At the HSE06 level, RuBa2H6 [Fm-3m] shows a theoretical band gap of 3.2 eV.
According to ωB97X, InZnAsSe [R3m] ((0001) in-plane biaxial strain of +0.5%) (remark: doubtful: the run may have ended in a false, metastable or unconverged electronic or spin state) has a theoretical band gap of 5.1 eV.
At the HISS level, InRhCuHf [F-43m] shows a theoretical band gap of 0.0 eV.
At the LDA (VWN) level, CuPt3 [P63/mmc] shows a theoretical band gap of 0.0 eV.
According to RS-DDH, Pb3Mg2BaS6 [C2/m] has a theoretical band gap of 1.8 eV.
According to HSE06, RbHI2 [C2/c] has a theoretical band gap of 4.8 eV.
According to HSE06, AlIn5SbAs5 [P1] has a theoretical band gap of 0.6 eV.
According to rev-vdW-DF2, Sn2SrBaTe4 [P2/m] has a theoretical band gap of 1.2 eV.
At the HISS level, Nb2AuC [P63/mmc] shows a theoretical band gap of 0.0 eV.
According to HSE06, LaScCu2 [Fm-3m] has a theoretical band gap of 0.0 eV.
At the HSE06 level, Ru3Si [Fm-3m] (lattice fixed to that of Fe3Si) (remark: doubtful) shows a theoretical band gap of 0.2 eV.
According to HSE06+D3, LaFI2 [P63/mmc] has a theoretical band gap of 3.8 eV.